DFT results

According to r²SCAN, Fe5 Ni4 [I4/mmm] has a root-mean-square displacement of Fe along one axis at 298 K of 0.071 angstrom and a root-mean-square displacement of Ni along one axis at 298 K of 0.074 angstrom.